Simulation summary

| crystal | symmetry | system | functional | remark | result |
|---|---|---|---|---|---|
| B3 BeSe | - | beryllium-site iron, 1/27 substitution | WC | - | total spin magnetic moment of the cell 3.998 μB; largest on-site spin moment 3.118 μB |
| CdZnSe2 | I-42d | selenium-site antimony, 1/16 substitution | EV93 | doubtful | total spin magnetic moment of the cell 0.339 μB; largest on-site spin moment 0.084 μB |
| P | Amm2 | neutral lattice vacancy (site 3 of 4), supercell of 24 atoms | r2SCAN+rVV10 | - | total spin magnetic moment of the cell 1 μB; largest on-site spin moment 0.282 μB |
| In15Ga9Te12As2Se10 | Cm | long dopant–dopant distance | r2SCAN+rVV10 | doubtful | total spin magnetic moment of the cell 0.349 μB; largest on-site spin moment 0.045 μB |
| Rb3NiO2 | P4_2/mnm | nickel-site rhodium, 1/4 substitution | r2SCAN | doubtful: two programs disagree under PBEsol | total spin magnetic moment of the cell 5 μB; largest on-site spin moment 1.173 μB |
| Sr2ZrTaO6 | P-1 | tantalum-site vanadium, 1/4 substitution | HSE12s | - | total spin magnetic moment of the cell 2.228 μB; largest on-site spin moment 2.250 μB |
| MgZnO2 | I-42d | zinc-site manganese, biaxial ε_∥ = +0.75% on (001), doping level 1/8 | PBEsol+SOC | - | total spin magnetic moment of the cell 5 μB; largest on-site spin moment 4.270 μB; largest absolute orbital contribution to an atom's magnetic moment 0.001 μB |
| zincblende AlSb | - | aluminum-site chromium, 1/16 substitution | r2SCAN | - | total spin magnetic moment of the cell 3 μB; largest on-site spin moment 3.585 μB |
| MgCu2SiS4 | Pmn2_1 | silicon-site molybdenum, 1/4 substitution | TM | - | total spin magnetic moment of the cell 2 μB; largest on-site spin moment 1.416 μB |
| K2MgH4Cr2O10 | P-1 | oxygen-site bromine (site 3 of 5), 1/20 substitution | PBEsol | - | total spin magnetic moment of the cell 1 μB; largest on-site spin moment 0.677 μB |
| tavorite LiFeSO4F | P-1 | Te substituting for S, 1 in 4 | r2SCAN+rVV10 | doubtful: the moment doesn't fit the electron count, so bands are partly filled on this k-mesh | total spin magnetic moment of the cell 0.927 μB; largest on-site spin moment 3.788 μB |
| Sr3VSi2O8 | P-3m1 | silicon-site phosphorus, 1/6 substitution | r2SCAN+D3(BJ)-ATM | doubtful | total spin magnetic moment of the cell 9.926 μB |
| Cs2PbCrCl6 | I4/m | lead-site silver, 1/4 substitution | HISS | - | total spin magnetic moment of the cell 15 μB; largest on-site spin moment 3.529 μB |
| Ti2GeO6 | P4_2/mnm | titanium-site bismuth, 1/8 substitution | r2SCAN | doubtful | total spin magnetic moment of the cell 0.333 μB; largest on-site spin moment 0.062 μB |
| CdFe2O4 | I4_1/amd | neutral fluorine interstitial defect, supercell of 28 atoms | PBEsol+SOC | doubtful: the moment doesn't fit the electron count, so bands are partly filled on this k-mesh | total spin magnetic moment of the cell 1.337 μB; largest on-site spin moment 3.748 μB; largest absolute orbital contribution to an atom's magnetic moment 0.037 μB |
| thortveitite-type Sc2Ge2O7 | - | scandium-site tungsten, 1/8 substitution | r2SCAN+rVV10 | - | total spin magnetic moment of the cell 3 μB; largest on-site spin moment 1.638 μB |
| Li4RuH6 | R-3c | neutral lithium-site vacancy (6-fold site), supercell of 44 atoms | r2SCAN | - | total spin magnetic moment of the cell 1 μB; largest on-site spin moment 0.272 μB |
| galena (PbS) | Fm-3m | Re substituting for Pb, 1 in 16 | r2SCAN-L | doubtful | total spin magnetic moment of the cell 4.982 μB |
| Cu2CdSiS4 | Pmn21 | V substituting for Si, 1 in 4 | r2SCAN+rVV10 | - | total spin magnetic moment of the cell 1 μB; largest on-site spin moment 1.158 μB |
| OsCd2C6N6 | P-31m | nitrogen-site sulfur, 1/18 substitution | PBEsol | - | total spin magnetic moment of the cell 1 μB; largest on-site spin moment 0.262 μB |
| RbCuCl3 | I4/mmm | neutral chlorine-site vacancy (6-fold site), supercell of 40 atoms | PBEsol | - | total spin magnetic moment of the cell 1.004 μB; largest on-site spin moment 0.311 μB |
| Li5HF4 | R-3m | fluorine-site sulfur (site 1 of 2), 1/16 substitution | PBEsol | - | total spin magnetic moment of the cell 1 μB; largest on-site spin moment 0.415 μB |
| GaSe | P-6m2 | B substituting for Se (site 1 of 2), 1 in 16 | N12-SX | doubtful | total spin magnetic moment of the cell 1 μB |
| CoCNO2H5Cl2 | C2/c | neutral nitrogen-site vacancy, supercell of 48 atoms | r2SCAN | - | total spin magnetic moment of the cell 11 μB; largest on-site spin moment 2.537 μB |
| Ag2HgO4 | I4_1/a | silver-site zinc, 1/8 substitution | LDA | - | total spin magnetic moment of the cell 0.985 μB; largest on-site spin moment 0.211 μB |
| TaIr3Al2 | P4/mmm | aluminum-site nickel, 1/8 substitution | HSE06 | doubtful | total spin magnetic moment of the cell 1.543 μB |
| cubic double perovskite Sr2AlTaO6 | - | tantalum-site cadmium, 1/4 substitution | r2SCAN+D3(BJ) | - | total spin magnetic moment of the cell 3 μB; largest on-site spin moment 0.297 μB |
| AuCoO2 | R-3m | neutral Co vacancy, 28-atom cell | PBEsol | - | total spin magnetic moment of the cell 3 μB; largest on-site spin moment 0.301 μB |
| LuFe4B | P6/mmm | boron-site carbon, 1/6 substitution | HSE06 | - | total spin magnetic moment of the cell 55.55 μB; largest on-site spin moment 2.958 μB |
| BaZrO3 | I4/mcm | zirconium-site yttrium, 1/8 substitution | r2SCAN | - | total spin magnetic moment of the cell 0.999 μB; largest on-site spin moment 0.070 μB |
| WMoO6 | Pm | oxygen-site chlorine (site 1 of 6), 1/24 substitution | r2SCAN+rVV10 | doubtful: the moment doesn't fit the electron count, so bands are partly filled on this k-mesh | total spin magnetic moment of the cell 0.775 μB; largest on-site spin moment 0.207 μB |
| BeZnTe2 | Pmc2_1 | neutral zinc-on-tellurium antisite (site 1 of 2), supercell of 32 atoms | r2SCAN+rVV10 | - | total spin magnetic moment of the cell 2 μB |